Computed values

monoclinic zirconium oxide, zirconium–oxygen divacancy, charge -1, spin 1/2, on the O site with 3 Zr at a mean 2.09 Å, about C1 symmetry, nucleus: Zr with 7 O at 2.02 to 2.29 Å, 2.15 Å from the atom with the most spin | DD-PBE0 on HSE06 geometries (remark: this charge is never the stable one; the isotropic part lacks core polarization) | ⁹¹Zr anisotropic hyperfine coupling constant b (A∥ = a + 2b) 0.78 MHz
HZO in Pc, oxygen divacancy, polar orthorhombic phase, Hf and Zr in alternate (001) planes, charge -1, spin 1/2, on the O site with 2 Hf and 2 Zr at a mean 2.19 Å and the O site with 2 Hf and 2 Zr at a mean 2.19 Å, about C1 symmetry, nucleus: Zr with 6 O at 2.09 to 2.33 Å, 3.44 Å from the atom with the most spin | DD-PBE0 on HSE06 geometries (remark: hardly checked against measurements for such a metal; this charge is never the stable one; the orbital term is left out, and may be large; the isotropic part lacks core polarization) | ⁹¹Zr anisotropic hyperfine coupling constant b (A∥ = a + 2b) 1.83 MHz